Computed values

gaseous SiCl2(NH2)2, name: diaminodichlorosilane | G0W0@ωB97X-D3(BJ)//ωB97X-D3(BJ) (remark: not checked against measurements) | binding energy of occupied level 11 (counted from the highest, with levels of like energy grouped) 24.9 eV | binding energy of occupied level 12 (counted from the highest, with levels of like energy grouped) 25.4 eV | binding energy of occupied level 13 (counted from the highest, with levels of like energy grouped) 27.2 eV | binding energy of occupied level 14 (counted from the highest, with levels of like energy grouped) 27.8 eV
gaseous CF3CH2CF3, name: 1,1,1,3,3,3-hexafluoropropane | G0W0@ωB97X-D3(BJ)//ωB97X-D3(BJ) (remark: not checked against measurements) | binding energy of occupied level 11 (counted from the highest, with levels of like energy grouped) 20.2 eV | binding energy of occupied level 12 (counted from the highest, with levels of like energy grouped) 20.9 eV | binding energy of occupied level 13 (counted from the highest, with levels of like energy grouped) 20.9 eV | binding energy of occupied level 14 (counted from the highest, with levels of like energy grouped) 23.0 eV | binding energy of occupied level 15 (counted from the highest, with levels of like energy grouped) 24.2 eV | binding energy of occupied level 16 (counted from the highest, with levels of like energy grouped) 27.2 eV